Calculated properties

When Al replacing Hf in amorphous HfO2 between ruthenium (0001) electrodes (8-fold O-coordinated site in a-HfO2, 5.5 Å from the electrode's outermost plane at interface 1, 10.5×10¹³ cm⁻²) is calculated with LAK (remark: one site in one model), the defect charge state in electronic equilibrium with the electrode is -1 e, the number of electrons donated to the metal gate by the defect, Bader partitioning is -0.42 and the Bader effective charge of the Al atom (negative = electrons gained) is 2.60 e.